1. Ge–Sb–Te–Se glass (25 at.% Ge, 14 at.% Sb, 6 at.% Te and 55 at.% Se): r2SCAN+rVV10 (remark: a learned potential made the glass) density 4.77 g/cm³
2. Si0.543C0.298N0.16:H glass (6 at.% H, ρ = 2.191 g/cm³): r2SCAN+rVV10 (remark: a learned potential made the glass) harmonic heat capacity (500 K) 1.01 J/(g K), harmonic heat capacity (600 K) 1.07 J/(g K)
3. glassy Ni–Ta–W–P (55 at.% Ni, 17 at.% Ta, 5 at.% W and 23 at.% P): DFT (r2SCAN) (remark: a learned potential made the glass; this method failed its lab check) total thermal conductivity (100 K) 1.72 W/(m K), total thermal conductivity (150 K) 2.44 W/(m K), total thermal conductivity (200 K) 3.11 W/(m K), total thermal conductivity (250 K) 3.76 W/(m K), total thermal conductivity (400 K) 5.69 W/(m K), total thermal conductivity (500 K) 6.97 W/(m K)
4. amorphous In95Sn5 oxide: r2SCAN+rVV10 (remark: a learned potential made the glass; this method failed its lab check; its conductivities tend to be low) Allen-Feldman thermal conductivity at 300 K 0.811 W/(m K), thermal diffusivity at 300 K 0.327 mm²/s
5. Ti0.66Hf0.19Y0.15Ox glass: r2SCAN+rVV10 (remark: a learned potential made the glass; this method failed its lab check; its conductivities tend to be low) Allen-Feldman thermal conductivity at 300 K 1.03 W/(m K), thermal diffusivity at 300 K 0.391 mm²/s
6. silicon-nitrogen-oxygen glass (40 at.% Si, 40 at.% N and 20 at.% O), vanadium on the silicon site, site-to-site average: hybrid DFT (HSE06) (remark: this method failed its lab check in oxides; a learned potential made the glass) transition level above valence band (+1/0) 0.72 eV, transition level below conduction band (+1/0) 3.96 eV, transition level above valence band (0/-1) 2.23 eV, transition level below conduction band (0/-1) 2.45 eV, transition level above valence band (-1/-2) 4.18 eV, transition level below conduction band (-1/-2) 0.51 eV
7. lanthanum-silicon-oxygen glass (18.2 at.% La, 18.2 at.% Si and 63.6 at.% O), carbon at an interstitial site, site-to-site average: hybrid DFT (HSE06) (remark: this method failed its lab check; a learned potential made the glass) transition level above valence band (+4/+3) 3.44 eV, transition level below conduction band (+4/+3) 2.39 eV, transition level above valence band (+3/+2) 1.32 eV, transition level below conduction band (+3/+2) 4.51 eV, transition level above valence band (+2/+1) 3.65 eV, transition level below conduction band (+2/+1) 2.19 eV
8. Zr0.75Al0.13Si0.12Ox glass: r2SCAN+rVV10 (remark: a learned potential made the glass) harmonic heat capacity (100 K) 0.183 J/(g K), harmonic heat capacity (150 K) 0.293 J/(g K), harmonic heat capacity (200 K) 0.382 J/(g K), harmonic heat capacity (250 K) 0.448 J/(g K), harmonic heat capacity (300 K) 0.498 J/(g K), harmonic heat capacity (400 K) 0.563 J/(g K)